With MACE-MPA-0 (machine-learned potential), we obtain for ZrAu6Al (P4/mmm) a formation energy of -0.25 eV per atom.

With r2SCAN, we obtain for Co2ZnGe2 (P-3m1) a density of 8.265 g/cm³, a mean distance to the nearest neighbour of 2.370 Å, a lattice constant a of 4.011 Å, a lattice constant c of 4.736 Å and a mean distance from the Zn site to its 6 nearest neighbours of 2.443 Å.

With PET-OMAD-S (machine-learned potential), we obtain for magnesium platinum gold antimonide (Mg4PtAu3Sb4) (P-43m) a formation energy of -0.52 eV per atom.

With DD-r2SCANH, we obtain for Hg2Zn4S3Se3 (P3m1) (-2% uniaxial deformation along [0001]) a calculated band gap of 1.81 eV.

Calculations on ordered In0.4Al0.2Ga0.4P0.8As0.2 (Cm) with LDA yield a hole mass (harmonic mean over directions) of 0.325 m_e.

With HSEsol, we obtain for Heusler MnCo2Sn a calculated band gap of 0.00 eV.

Calculations on RuPd5 intermetallic (P-62m) with TM yield a density of states within about 0.2 eV of the Fermi level of 1.932 states/eV per atom.

Calculations on aluminum arsenide (P42/mnm) with HSE06 (remark: doubtful: it includes the strain energy of another functional's geometry) yield a formation energy of -0.57 eV per atom. Measurements on AlAs (F-43m) find a formation enthalpy of -27.8 kcal/mol (298 K).

Calculations on scandium gallium phosphide (Sc2GaP) (R-3m) with PBEsol (remark: without LO-TO splitting) yield a highest zone-center phonon frequency of 343 cm⁻¹.

Calculations on Ti3Si4C7 (R3m) with BEEF-vdW yield an elastic constant C13 of 85.36 GPa, an elastic constant C33 of 389.4 GPa, an elastic constant C44 of 27.91 GPa and a Poisson's ratio (Hill average) of 0.325.

With r2SCAN, we obtain for ordered MgSn0.5Si0.5As2 (I-4) a volume of 25.5 Å³ per atom.

With r2SCAN+D3(BJ)-ATM, we obtain for scandium aluminum fluoride (Sc2AlF9) (P-3m1) (under biaxial strain of -2.4% in the (0001) plane) a lowest optical phonon at the zone centre (negative if imaginary) of -53.06 cm⁻¹, a mean electronic relative permittivity of 2.053, a long-wavelength refractive index (mean over directions) of 1.433 and a birefringence (extraordinary less ordinary index) of 0.021.

With r2SCAN+rVV10, we obtain for francium manganese chloride (FrMnCl3) (P63/mmc) (remark: not the ground state) a formation energy of -2.01 eV per atom.

With HISS, we obtain for In4Al3NP6 (R3m) a mean electron effective mass of 0.24 electron masses.

With HSE06, we obtain for Sc3PdNi2 intermetallic (P4/mmm) a density of states within about 0.2 eV of the Fermi level of 0.493 states/eV per atom.

With PET-OMat-S (machine-learned potential), we obtain for Cd4STe3 (P3m1) (remark: without LO-TO splitting) a highest zone-center phonon frequency of 251 cm⁻¹.